Calculated properties

bare cubic TaN(100), distorted, reaction [C5H4N]* + MoCl5 → Cl* + [C5H4N]MoCl4* at a full inhibitor layer of pyridine (bound by pyridine → C5H4N* + ½ H2; 5.2 per nm²), 1.54 nm² cell, gas at 10 Pa / transition-state theory on r2SCAN+rVV10 (remark: not checked against measurements; a structure isn't fully relaxed; each molecule is taken to wait as the bound ion; from a constrained structure, not a true saddle; the adsorbed precursor is ionized, so this holds only at about one per cell; the final products' energy is unknown; the ideal slab's distortion is peculiar to this cell; the reference layer relaxed to a lower form; with estimated vibrations) / lg(r_net / s⁻¹) per site, competing pathways excluded, T = 250 °C -37.8 / lg(r_net / s⁻¹) per site, competing pathways excluded, T = 400 °C -27.1 / lg(r_net / s⁻¹) per site, competing pathways excluded, T = 550 °C -20.2
dried a-SiO2 with strained, exposed Si sites and 1.4 free OH/nm², reaction Ru(EtCp)2 → RuC14H17* + H* (Ru(EtCp)2 = bis(ethylcyclopentadienyl)ruthenium) at a full inhibitor layer of butanethiol (bound by BuSH → C4H9S* + H*; 0.7 per nm²), 1.45 nm² cell / r2SCAN+rVV10 (remark: not checked against measurements; one patch of a glass that a learned potential made; the slab has a lower form) / energy change of reaction from isolated reactants to adsorbed products 0.00 eV
amorphous Al2O3 with 7.2 F per nm², reaction [C6H6N]H* + Hf(NMe2)4 → [C6H6N]Hf(NMe2)3* + HNMe2 (Hf(NMe2)4 = tetrakis(dimethylamido)hafnium) at a full inhibitor layer of aniline (bound by aniline → aniline*; 0.9 per nm²), 1.11 nm² cell / rev-vdW-DF2//r2SCAN+rVV10 (remark: not checked against measurements; an unconfirmed saddle; one patch of a glass that a learned potential made; the slab has a lower form) / transition-state energy referenced to the reactants at infinite separation -0.84 eV / activation energy from the adsorbed state 0.38 eV
pristine Cu(111), reaction Ta(NtBu)(NMe2)3 → C10H26N4Ta* + H* (by C-H scission; Ta(NtBu)(NMe2)3 = (tert-butylimido)tris(dimethylamido)tantalum) at a full inhibitor layer of butanethiol (bound by BuSH → C4H9S* + ½ H2; 6.1 per nm²), 1.48 nm² cell / r2SCAN+rVV10 (remark: not checked against measurements; a surface atom is drawn up, over an unknown barrier; from a constrained structure, not a true saddle) / transition-state energy referenced to the reactants at infinite separation 3.51 eV / activation energy from the adsorbed state 4.07 eV / ΔE‡ shift of the TS level by the inhibitor (inhibited − uninhibited, best site on each) 4.52 eV
bare NiAl(110), reaction Hf(MeCp)2Me(OMe) → Hf(MeCp)2Me* + OMe* (Hf(MeCp)2Me(OMe) = methoxo(methyl)bis(methylcyclopentadienyl)hafnium), 0.92 nm² cell / optB88-vdW//r2SCAN+rVV10 (remark: not checked against measurements) / reaction energy from the separated reactants to the adsorbed products, with the surface annealed -0.50 eV
pristine Ru(0001), reaction Si(OH)(OtBu)3 → C12H27O4Si* + H* (by O-H scission; Si(OH)(OtBu)3 = tris(tert-butoxy)(hydroxy)silane) at a full inhibitor layer of aniline (bound by aniline → C6H6N* + ½ H2; 1.9 per nm²), less one molecule per cell,, 1.57 nm² cell, gas at 10 Pa / transition-state theory on rev-vdW-DF2//r2SCAN+rVV10 (remark: not checked against measurements; an unconfirmed saddle; with estimated vibrations) / Arrhenius activation energy referenced to the adsorbed state at 250 °C 0.03 eV / log k (base 10, k in s⁻¹) for the surface reaction from the adsorbed state at 250 °C 12.8 / log10 γ (γ = reaction probability per collision) at 250 °C 0.0
pristine W(110), Mo(C6H6)2 adsorbed on a full inhibitor layer of aniline (bound by aniline → C6H6N* + ½ H2; 2.7 per nm²), less one molecule per cell,, 1.48 nm² cell / transition-state theory on r2SCAN+rVV10 (remark: not checked against measurements; a structure isn't fully relaxed; with estimated vibrations) / Ea(molecular desorption, 250 °C) in the Arrhenius rate law 1.31 eV / log10(ν_des / s⁻¹) for desorption of the intact molecule at 250 °C 17.6 / log10 of the molecular desorption rate constant in s⁻¹ at 150 °C 1.9 / log10 of the molecular desorption rate constant in s⁻¹ at 250 °C 5.0 / log10 of the molecular desorption rate constant in s⁻¹ at 350 °C 7.0
amorphous HfO2 surface with an OH density of 6.7 nm⁻², trimethylgallium adsorbed on a full inhibitor layer of aniline (bound by aniline + OH* → C6H6N* + H2O; 4.2 per nm²), 1.19 nm² cell / HSE06-D3(BJ)//r2SCAN+rVV10 (remark: not checked against measurements; one patch of a glass that a learned potential made) / adsorption energy for molecular (undissociated) adsorption, negative if favorable -0.58 eV
native oxide of molybdenum, modeled as amorphous MoO3 with 4.1 OH per nm², MoCl5 adsorbed on a full inhibitor layer of (dimethylamino)trimethylsilane (bound by SiMe3(NMe2) + H* → SiC3H9* + C2H7N; 2.7 per nm²), less one molecule per cell,, 1.46 nm² cell, gas at 10 Pa / transition-state theory on optB88-vdW//r2SCAN+rVV10 (remark: not checked against measurements; one patch of a glass that a learned potential made; with estimated vibrations) / log10 θeq of the intact molecule at 400 °C, neglecting reactions -4.2
amorphous WO3 with 4.1 OH/nm² (model of the native oxide on W), reaction C4H10O3P* + H* → BuPO3H2 at a full inhibitor layer of butylphosphonic acid (bound by BuPO3H2 + OH* → PC4H10O3* + H2O; 1.4 per nm²), 1.46 nm² cell / r2SCAN+rVV10 (remark: one patch of a glass that a learned potential made; the reference surface relaxed to a lower form) / dTS(H–O) of the bond formed in the reaction 1.14 angstrom / O–H separation at the saddle point for the bond that breaks 1.27 angstrom / O–W separation at the saddle point for the bond that breaks 1.97 angstrom / lower bound on the saddle-point imaginary frequency 282 cm-1 / ΔE_ZPE‡ -0.10 eV
amorphous Si3N4 with 4.3 NH2 and 4.3 NH per nm², carrying the product of Ru(PhEt)(Et-chd) → Ru(PhEt)* + Et-chd, reaction Ru(PhEt)* + H2 → RuH(PhEt·H)*, 1.16 nm² cell / r2SCAN+rVV10 (remark: not checked against measurements; a lower path may exist; a spin crossing wasn't calculated; includes a rearrangement of the surface; its edge-sharing tetrahedra may be unusually reactive; one patch of a glass that a learned potential made; the precursor's own reaction is doubtful; the reference surface relaxed to a lower form; the slab has a lower form; the surface rearranged as it relaxed) / activation energy from the adsorbed state 0.47 eV
hydroxylated rutile SnO2(110) with terminal and bridging OH at 4.7 and 4.7 per nm² respectively, MoF6 adsorbed, 1.29 nm² cell / transition-state theory on HSE06-D3(BJ)//r2SCAN+rVV10 (remark: not checked against measurements; includes a surface proton's move; sensitive to the slab's thickness) / Ea(molecular desorption, 250 °C) in the Arrhenius rate law 1.22 eV / log10 of the molecular desorption rate constant in s⁻¹ at 150 °C 2.9 / log10 of the molecular desorption rate constant in s⁻¹ at 250 °C 5.7 / log10 of the molecular desorption rate constant in s⁻¹ at 350 °C 7.6 / log10 of the molecular desorption rate constant in s⁻¹ at 450 °C 8.9
pristine Mo(110), MoCl5 adsorbed on a full inhibitor layer of octylphosphonic acid (bound by OctPO3H2 → PC8H18O3* + ½ H2; 5.9 per nm²), 1.54 nm² cell, gas at 10 Pa / transition-state theory on r2SCAN+rVV10 (remark: not checked against measurements; the adsorbed precursor is ionized, so this holds only at about one per cell; with estimated vibrations) / log10 θeq of the intact molecule at 400 °C, neglecting reactions -4.4
wurtzite CoO(0001) with 5.7 bridging OH per nm² (a model of cobalt's native oxide), carrying the product of O-H* + RuCpEt(CO)2 → O-RuEt(CO)2* + CpH, H2 adsorbed, 1.40 nm² cell / r2SCAN+rVV10 (remark: not checked against measurements) / adsorption energy for molecular (undissociated) adsorption, negative if favorable -0.12 eV
O-MoOCl3*-bearing amorphous TiO2 surface with 4.1 OH per nm², made by O-H* + MoOCl4 → O-MoOCl3* + HCl, reaction MoOCl3* + H2 → MoHOCl2* + HCl, 1.46 nm² cell, gas at 10 Pa / transition-state theory on HSE06-D3(BJ)//r2SCAN+rVV10 (remark: not checked against measurements; an unconfirmed saddle; one patch of a glass that a learned potential made; with estimated vibrations) / Arrhenius activation energy referenced to the adsorbed state at 250 °C 0.67 eV / log k (base 10, k in s⁻¹) for the surface reaction from the adsorbed state at 250 °C 5.0 / log10 of the reverse rate constant in s⁻¹ at 250 °C 11.2 / log10 γ (γ = reaction probability per collision) at 250 °C -8.0
clean (010) surface of orthorhombic NiSi (Pnma, b < a and b < c), bis(ethylcyclopentadienyl)ruthenium adsorbed on a full inhibitor layer of aniline (bound by aniline → C6H6N* + H*; 2.7 per nm²), 1.13 nm² cell / transition-state theory on rev-vdW-DF2//r2SCAN+rVV10 (remark: not checked against measurements; the slab has a lower form; with estimated vibrations) / Ea(molecular desorption, 250 °C) in the Arrhenius rate law 0.78 eV / log10 of the molecular desorption rate constant in s⁻¹ at 150 °C 8.9 / log10 of the molecular desorption rate constant in s⁻¹ at 250 °C 10.7 / log10 of the molecular desorption rate constant in s⁻¹ at 350 °C 11.9
bare TiN(100) slab, reaction InMe3 → C3H8In* + H* (by C-H scission, on the surface's metal atoms; InMe3 = trimethylindium) at a full inhibitor layer of butanethiol (bound by BuSH → C4H9S* + ½ H2; 5.6 per nm²), less one molecule per cell,, 1.78 nm² cell / optB88-vdW//r2SCAN+rVV10 (remark: not checked against measurements; from a constrained structure, not a true saddle; its electronic state is in doubt; the reference layer relaxed to a lower form) / activation energy from the adsorbed state 2.70 eV
amorphous Ta2O5 with 4.7 OH per nm², carrying the product of Ru(PhEt)(Et-chd) → RuC8H12* + C8H10* (and then C8H10 leaves to the gas), H2 adsorbed, 1.27 nm² cell / r2SCAN+rVV10 (remark: includes a rearrangement of the surface; one patch of a glass that a learned potential made; the precursor's own reaction is doubtful; the slab has a lower form) / dipole moment change per cell upon adsorption (positive end outward = positive) -0.31 e Å / ZPE correction to E_ads 0.16 eV / ΔS_ads^harm at 250 °C, 1 bar -126 J/(mol K)
Si(100)-(2×1), with one NH2 and one H on each dimer, and every NH2 on the same side of the row, reaction Si-H* + HfCp(NMe2)3 → Si-Hf(C5H5)(NMe2)2* + HNMe2 (HfCp(NMe2)3 = (cyclopentadienyl)tris(dimethylamido)hafnium), 1.18 nm² cell / r2SCAN+rVV10 (remark: not checked against measurements) / energy change of reaction from isolated reactants to adsorbed products -0.16 eV / reaction energy between isolated reactants and isolated products 0.10 eV / energy cost of desorbing the volatile by-product 0.26 eV
hydroxylated m-ZrO2(-111) with 4.5 bridging OH/nm², reaction Ru(acac)2(CO)2 → RuC12H14O6* (in which its C bonds to the surface's O; Ru(acac)2(CO)2 = bis(acetylacetonato)dicarbonylruthenium), 1.33 nm² cell / HSE06-D3(BJ)//r2SCAN+rVV10 (remark: r2SCAN+rVV10 missed its lab check on barriers; crowded by its periodic images; includes a rearrangement of the surface; the adsorbed molecule has a nearly broken bond; the saddle may be that of another motion) / activation energy from the adsorbed state 2.67 eV
pristine Pt(111), reaction Ru(tmm)(CO)3 → Ru(tmm)(CO)2* + CO* (Ru(tmm)(CO)3 = tricarbonyl(trimethylenemethane)ruthenium) at a full inhibitor layer of 3-hexyne (bound by hexyne → C6H9* + ½ H2; 3.0 per nm²), 1.67 nm² cell / r2SCAN+rVV10 (remark: not checked against measurements; a surface atom is drawn up, over an unknown barrier; the inhibitors move aside, over an unknown barrier) / energy change of reaction from isolated reactants to adsorbed products 1.07 eV